Calculations on Al3As2Sb in P3m1 with DFT (PBEsol) (remark: doubtful) yield an effective mass of electrons of 0.10 m_e.
With DFT (PBEsol), we obtain for a 2D slab of Ga4SeS3 (-0.8% uniaxial strain in its plane, at right angles to a shortest lattice vector) an effective mass of electrons of 0.23 m_e.